First-principles data

When Ba1 Pd1 Y3 (#221) is calculated with DFT-LDA, the enthalpy of formation is -0.19 eV/atom.

We ran optPBE-vdW on Ag1 Ga1 Mg1 Te3 (#8) and found that its enthalpy of formation is -0.46 eV/atom.

When Ge1 Hf2 Si1 Ti2 (#99) is calculated with MACE-MPA-0 (machine-learned potential), the enthalpy of formation is -0.73 eV/atom.

When CuIn2AsTe2 (I-4m2) is calculated with r²SCAN+D4, the enthalpy of formation is -0.35 eV/atom.

When Li1 Ru1 Sb1 Zr1 (#216) is calculated with SCAN+rVV10, the enthalpy of formation is -0.78 eV/atom.

We ran r²SCAN+D3(BJ)-ATM on Cu2HgSnS4 (I-42m) and found that its enthalpy of formation is -0.44 eV/atom.

When Ge1 Si3 Ta2 (#8) is calculated with DFT (PBEsol), the enthalpy of formation is -0.44 eV/atom.

We ran HSE06 hybrid DFT on B1 Cu1 Mg1 Rh2 (#123) and found that its enthalpy of formation is -0.49 eV/atom.

When AgPdIn2Bi2 (F222) is calculated with r²SCAN+SOC, the enthalpy of formation is -0.06 eV/atom.

We ran MACE-MPA-0 (machine-learned potential) on Cl1 Li1 O2 (#15) and found that its enthalpy of formation is -0.85 eV/atom.

When strontium indium oxide (#11) is calculated with HSE06 hybrid DFT, the enthalpy of formation is -1.97 eV/atom.

When Br2 Li2 O1 Rb2 (#139) is calculated with DFT (PBEsol), the enthalpy of formation is -1.58 eV/atom.

We ran HSE06 hybrid DFT on Fr2SbIBr4 (I4mm) and found that its enthalpy of formation is -1.31 eV/atom.

When Se1 Te2 Ti1 (#11) is calculated with r²SCAN+D3(BJ), the enthalpy of formation is -0.72 eV/atom.

When Hf1 N2 Sc2 (#71) is calculated with DFT (PBEsol), the enthalpy of formation is -1.64 eV/atom.

When Al2 Be1 N4 Si1 (#121) is calculated with DFT-LDA, the enthalpy of formation is -1.56 eV/atom.

When Pt2Pd3 (I4/mmm) is calculated with LAK (remark: doubtful: it includes the strain energy of another functional's geometry), the enthalpy of formation is 0.01 eV/atom.

When Ag1 Cs1 O3 Sn2 (#5) is calculated with MACE-MPA-0 (machine-learned potential), the enthalpy of formation is -1.13 eV/atom.

When Cd2 Hg1 Se4 Zn1 (#8) is calculated with r2SCAN meta-GGA, the enthalpy of formation is -0.64 eV/atom.

We ran DFT-LDA on As1 Bi1 Ir1 Li1 O6 (#146) and found that its enthalpy of formation is -1.55 eV/atom.

When Au2 Sc3 Zn1 (#123) is calculated with MACE-MPA-0 (machine-learned potential), the enthalpy of formation is -0.67 eV/atom.

When Sc2TaPt3 (Immm) is calculated with SevenNet-l3i5 (machine-learned potential), the enthalpy of formation is -1.04 eV/atom.

We ran SCAN on Lu1 O8 Ta2 Y1 (#5) (remark: doubtful: it includes the strain energy of another functional's geometry) and found that its enthalpy of formation is -3.58 eV/atom.

We ran DFT (PBEsol) on Cu1 P2 Si1 (#115) and found that its enthalpy of formation is -0.18 eV/atom.

We ran DFT (PBEsol) on In1 Nb1 Ti1 (#107) and found that its enthalpy of formation is -0.06 eV/atom.

When NbTi2MoB4 (Amm2) is calculated with PET-MAD-S 1.6 (machine-learned potential), the enthalpy of formation is -0.89 eV/atom.

When Ag1 Al2 Cu1 Se4 (#82) is calculated with r2SCAN meta-GGA, the enthalpy of formation is -0.74 eV/atom.

When Cr1 F6 Fe1 (#148) is calculated with HSE06 hybrid DFT (remark: not the ground state), the enthalpy of formation is -2.87 eV/atom.

We ran PET-OMat-S+D3(BJ) (machine-learned potential) on In2 N4 Sc1 Y1 (#166) and found that its enthalpy of formation is -0.93 eV/atom.

We ran MACE-MPA-0 (machine-learned potential) on Ba1 Ca2 Ir1 La1 (#123) and found that its enthalpy of formation is -0.28 eV/atom.

When Cr1 Hf1 N3 W1 (#156) is calculated with r²SCAN+rVV10, the enthalpy of formation is -0.80 eV/atom.

We ran RPA@r²SCAN on Au1 Ni1 Rh1 Ta1 (#119) and found that its enthalpy of formation is -0.32 eV/atom.